Simulation summary

We ran MS-B86bl on Ba2SrCaS4 (P2/m) and found that its V/N is 30 Å³/atom.